{"formula": "Li2TaNbO6", "sg": "R3", "case": "neutral Nb vacancy, 40-atom cell", "xc": "r2SCAN meta-GGA", "avg. 1NN radial relaxation around the defect (+ outward, − inward) [Å]": 0.252, "largest host-atom relaxation distance [Å]": 0.680}
{"formula": "GaNbC2", "sg": "P63mc", "case": "neutral Ga-on-Nb antisite, 32-atom cell", "xc": "DFT (PBEsol)", "avg. 1NN radial relaxation around the defect (+ outward, − inward) [Å]": 0.030, "largest host-atom relaxation distance [Å]": 0.187}
{"formula": "orthorhombic Au2PbP2", "sg": "Cmcm", "case": "neutral lead vacancy, 30-atom cell", "xc": "DFT (PBE)", "avg. 1NN radial relaxation around the defect (+ outward, − inward) [Å]": -0.007, "largest host-atom relaxation distance [Å]": 0.054}
{"formula": "orthorhombic TiTaAl4", "sg": "Amm2", "case": "neutral tantalum vacancy, 36-atom cell", "xc": "r2SCAN meta-GGA", "avg. 1NN radial relaxation around the defect (+ outward, − inward) [Å]": -0.032, "largest host-atom relaxation distance [Å]": 0.077}
{"formula": "monoclinic In2AlPAs2", "sg": "Cm", "case": "neutral phosphorus vacancy, 36-atom cell", "xc": "DFT (PBE)", "avg. 1NN radial relaxation around the defect (+ outward, − inward) [Å]": -0.196, "largest host-atom relaxation distance [Å]": 0.617}
{"formula": "LiSbS2", "sg": "C2/c", "case": "neutral Sb vacancy, 32-atom cell", "xc": "DFT (PBEsol)", "avg. 1NN radial relaxation around the defect (+ outward, − inward) [Å]": 0.091, "largest host-atom relaxation distance [Å]": 0.176}
{"formula": "YCBr", "sg": "C2/m", "case": "neutral Br-on-C antisite, 24-atom cell", "xc": "PBE+D3(BJ)", "avg. 1NN radial relaxation around the defect (+ outward, − inward) [Å]": 0.180, "largest host-atom relaxation distance [Å]": 0.605}
{"formula": "monoclinic Pb7S6Se", "sg": "C2/m", "case": "neutral sulfur vacancy (site 2 of 3), 28-atom cell", "xc": "DFT (PBE)", "avg. 1NN radial relaxation around the defect (+ outward, − inward) [Å]": -0.059, "largest host-atom relaxation distance [Å]": 0.084}
{"formula": "tetragonal Ga4P2AsSb", "sg": "I-4", "case": "neutral antimony vacancy, 32-atom cell", "xc": "DFT (PBEsol)", "avg. 1NN radial relaxation around the defect (+ outward, − inward) [Å]": -0.250, "largest host-atom relaxation distance [Å]": 0.772}
{"formula": "orthorhombic Al3NP2", "sg": "C222", "case": "neutral nitrogen antisite on the phosphorus site (site 1 of 3), 24-atom cell", "xc": "DFT (PBEsol)", "avg. 1NN radial relaxation around the defect (+ outward, − inward) [Å]": -0.301, "largest host-atom relaxation distance [Å]": 0.319}
{"formula": "tetragonal CaHfAg2Sn4", "sg": "P4/mmm", "case": "neutral calcium antisite on the tin site, 32-atom cell", "xc": "DFT (PBEsol)", "avg. 1NN radial relaxation around the defect (+ outward, − inward) [Å]": 0.035, "largest host-atom relaxation distance [Å]": 0.231}
{"formula": "tetragonal GeSi5N8", "sg": "I-4", "case": "neutral silicon antisite on the nitrogen site (next to 3 Si), 28-atom cell", "xc": "DFT (PBE)", "avg. 1NN radial relaxation around the defect (+ outward, − inward) [Å]": 0.347, "largest host-atom relaxation distance [Å]": 0.490}